r2SCANh gives a neutral oxygen interstitial (Oᵢ) in α-quartz germanium dioxide in P3₂21 (27-atom cell) a computed largest energy gap near the Fermi level of 3.890 eV and a computed HOMO-LUMO energy gap ΔE_HL of 3.890 eV. Experiment gives undoped GeO2 (hexagonal, quartz type, P3121) a band gap of 6.6 eV.
PBEsol gives the (110) surface of Co in Fm-3m (6.1 Å film) a surface formation energy of 2.91 J/m². As measured, Co (Fm-3m) has a mean surface energy of 2.282 J/m² (high temperature, near melting point).